crystal & symmetry & case & theory & remark & surface energy [J/m^2] \\
\hline
Na5Cl3Br2(100) surface & No. 12 & film thickness 9.1 Å & GGA-PBEsol & - & 0.22 \\
cubic LaOF(110) surface & No. 216 & film thickness 10.2 Å & DFT-LDA & doubtful: it includes the strain energy of another functional's geometry & 0.99 \\